Task: estimate the rSCAN result for a neutral Zr-on-Ta antisite in TaZrC2 (space group R-3m) (28-atom host supercell, chemical potentials taken from the elemental phases) (remark: doubtful: it includes the strain energy of another functional's geometry).
Answer: E_form -0.49 eV

Q: What does PBEsol give for neutral interstitial O in GaCu2BSe4 (space group I-4) (32-atom host supercell, chemical potentials taken from the elemental phases)?
A: The E_form is -1.24 eV.

Task: estimate the LDA result for a neutral Te-on-Bi antisite in a sheet of BiSbTe3 (20-atom cell, from the pure elements).
Answer: E_form 1.11 eV

Q: What does LDA give for neutral interstitial B in MoW2N3 (space group P-6m2) (24-atom supercell at +2% equibiaxial strain parallel to (0001), pure elements as reservoirs) (remark: doubtful: it includes the strain energy of another functional's geometry)?
A: The E_form is 1.20 eV.

Q: What does MACE-MPA-0 (machine-learned potential) give for the neutral Si vacancy (next to 3 Ge and 1 Sn) in SnGeSi (space group P3m1) (24-atom host supercell, chemical potentials taken from the elemental phases)?
A: The E_form is 1.42 eV.

Q: What does MACE-MPA-0 (machine-learned potential) give for a neutral Pt-on-Co antisite (next to 8 Al, 1 Co and 1 Rh) in RhPtCo3Al10 (space group Pm) (30-atom cell, from the pure elements)?
A: The E_form is -0.65 eV.

Q: What does SevenNet-l3i5 (machine-learned potential) give for a neutral S vacancy (site 2 of 3) in HfZrS3Te (space group P3m1) (24-atom cell, from the pure elements) (remark: doubtful: it includes the strain energy of another functional's geometry)?
A: The E_form is 3.13 eV.

Task: estimate the PW91 result for a neutral O self-interstitial in ferroelectric NbLiO3 (40-atom host supercell, chemical potentials taken from the elemental phases) (remark: doubtful: it includes the strain energy of another functional's geometry).
Answer: E_form 1.49 eV

Q: What does PET-OMAD-S (machine-learned potential) give for a neutral Ga-on-Nb antisite in A15 GaNb3 (space group Pm-3n) (32-site supercell, μ_Nb at the Nb-rich limit)?
A: The E_form is 0.59 eV.

Task: estimate the PBEsol result for a neutral Hf-on-Co antisite (6-fold site) in Hf4Co7Ge6 (space group Im-3m) (34-atom cell, from the pure elements) (remark: doubtful).
Answer: E_form 1.57 eV

Q: What does PET-OMat-S (machine-learned potential) give for a neutral Sb-on-As antisite (site 1 of 2) in B3As2Sb (space group P3m1) (24-atom host supercell, chemical potentials taken from the elemental phases)?
A: The E_form is 0.86 eV.

Q: What does MACE-MPA-0 (machine-learned potential) give for the neutral Be vacancy in TiBeB (space group P-6m2) (24-atom host supercell, chemical potentials taken from the elemental phases)?
A: The E_form is 2.06 eV.